Q: What does DFT-HSE06 give for O vacancy with added F near the amorphous SiO2/amorphous InGaZnO4 interface (0.1 angstroms inside the SiO2 (amorphous) from interface 2) (remark: one site in one model; not checked against measurements)?
A: The binding energy (positive if bound) relative to interstitial F 3.8 Å into the amorphous SiO2 (Fermi level at the CBM of amorphous InGaZnO4) is 2.82 eV.